DFT results

formula  space group  case  theory  remark  result
GeSb$_2$Se$_4$  R$\bar{3}$m  -  DFT (LDA)  -  DOS near E$_F$ (about ±0.4 eV) 0.408 states/eV per atom
Re$_3$Ir  I4/mmm  neutral $\mathrm{V_{Re}}$ center (site 2 of 2), 32-atom simulation cell  DFT-r2SCAN  -  DOS near E$_F$ (about ±0.4 eV) 0.750 states/eV per atom
Y$_5$Si$_3$  P6$_3$/mcm  -  AM05  -  DOS near E$_F$ (about ±0.4 eV) 0.677 states/eV per atom
MnFe$_2$Ni$_2$  I4mm  -  vdW-DF2  -  DOS near E$_F$ (about ±0.4 eV) 1.331 states/eV per atom; spin polarisation of the electronic states near the Fermi level 2.17 %; largest single-site spin moment (m$_{max}$) 2.402 Bohr magnetons
CuZnS$_2$  P$\bar{4}$m2  -  DFT-PBEsol  -  DOS near E$_F$ (about ±0.4 eV) 0.585 states/eV per atom
rock-salt TaC  -  -  PBE+rVV10L  doubtful  DOS near E$_F$ (about ±0.4 eV) 0.302 states/eV per atom
MoSi4C5  P3m1  -  GFN1-xTB (tight binding)  -  DOS near E$_F$ (about ±0.4 eV) 0.316 states/eV per atom
W4Ge3Si5  Cm  neutral Ge vacancy (site 1 of 3), 36-atom cell  DFT-r2SCAN  -  DOS near E$_F$ (about ±0.4 eV) 0.272 states/eV per atom
Ti$_5$NbRu$_6$  I4/mmm  $\mathrm{Hf_{Ti}}$ center (site 3 of 3), Hf doping level: 20%  TPSS  -  DOS near E$_F$ (about ±0.4 eV) 0.508 states/eV per atom
MnFe$_2$Si  Fm$\bar{3}$m  $\mathrm{Mg_{Mn}}$ center, 1/8 substitution  DFT-PBEsol  -  DOS near E$_F$ (about ±0.4 eV) 0.732 states/eV per atom; spin polarisation of the electronic states near the Fermi level 75.61 %; total spin moment per cell 19 Bohr magnetons; largest single-site spin moment (m$_{max}$) 2.533 Bohr magnetons
YPt$_5$  P6/mmm  -  DFT-r2SCAN  -  DOS near E$_F$ (about ±0.4 eV) 0.625 states/eV per atom
PbCdTe$_2$  R$\bar{3}$m  -  DFT-PBEsol  -  DOS near E$_F$ (about ±0.4 eV) 0.155 states/eV per atom
Ti$_3$AlN$_4$  P3m1  neutral $\mathrm{V_{Al}}$ center, 32-atom simulation cell  DFT-r2SCAN  -  DOS near E$_F$ (about ±0.4 eV) 0.377 states/eV per atom
rutile RuO$_2$  -  -  DFT-PBEsol  -  DOS near E$_F$ (about ±0.4 eV) 0.638 states/eV per atom
Hf$_4$C$_3$N  R$\bar{3}$m  -  r²SCAN+SOC  -  DOS near E$_F$ (about ±0.4 eV) 0.140 states/eV per atom
pyrite-type PtSb$_2$  -  $\mathrm{Bi_{Sb}}$ center, Bi doping level: 12.5%  AM05  -  DOS near E$_F$ (about ±0.4 eV) 0.215 states/eV per atom